Task: estimate the HISS result for a near-interfacial C DB (three back bonds to Si) with added F in model 2 of a stack of SiO2 on {0001}-oriented 4H-SiC (in the 4H-SiC, 1.0 Å away from interface 2 with SiO2, C face (000-1)) (remark: one site in one model; the site was built around H, so may be tight; a lower structure may be missing; not checked against measurements).
Answer: passivation reaction energy E_r w.r.t. F2 molecules, with the Fermi energy at the centre of the 4H-SiC band gap (negative values exothermic) -2.84 eV and defect passivation reaction energy from HF evolving 1/2 H2, exothermic negative, E_F at midgap of 4H-SiC 0.20 eV

Q: What does r2SCAN give for an N vacancy with added F near the interface of Si3N4 on the polar faces of GaN (1.2 Å into the amorphous Si3N4 from interface 1, the Ga face, (0001), of GaN against Si3N4) (remark: one site in one model; not checked against measurements)?
A: The energy of reaction for passivation, with the atomic chemical potential fixed by F2 molecules and E_F at the centre of the GaN band gap (negative if energy is released) is -4.66 eV and the passivation reaction energy (negative if exothermic) from HF, releasing 1/2 H2, Fermi level at mid-gap of GaN is -1.84 eV.